barium boride (Pm-3m); r²SCAN; calculated density 4.32 g/cm^3; E_coh 6.10 eV atom⁻¹; electronic DOS g(EF) 0.01 per eV per atom; vs lab value: density 4.36 g/cm³ (cubic, 289 K)